DFT results

r2SCAN+rVV10 gives Y5GaTe5 (C2/m) a per-atom electron population of the occupied Y(4d) states of 2.0, a per-atom electron population of the occupied Ga(4s) states of 1.2, a gallium 4s band centre (filled states only, Fermi level at zero) of -5.74 eV, a per-atom electron population of the occupied Ga(4p) states of 2.7, a gallium 4p band centre (filled states only, Fermi level at zero) of -0.85 eV and a per-atom electron population of the occupied Te(5s) states of 1.7.